DFT results

HSE06-D3(BJ)//r2SCAN+rVV10 predicts that the reaction Al* + pyridine(g) → Al(py)* (py = pyridine) at a top Al atom (originally bonded to 5 F) on amorphous AlF3 model (1.39 nm² supercell) (remark: not checked against measurements; one site of one small amorphous model) has a ligand-uptake reaction energy of -1.24 eV.